Calculated properties

| Crystal | System | Theory | Remark | Al 2p3/2 binding energy (referenced to the vacuum level of the adsorbate-free surface, calibrated to one measured line) [eV] |
|---|---|---|---|---|
| bare α-Al₂O₃ (0001) substrate | surface Al atom (bonded to 3 O, and to F of the adsorbate; 0.2 Å above the adsorbate-free surface's top heavy atom) beside intact adsorbed CHF3, coverage 0.73 per nm² | PBEsol ΔSCF on r2SCAN+rVV10 geometries | its lab check passed, but had no case like this; its calibration, in a metal, may not carry over | 78.91 |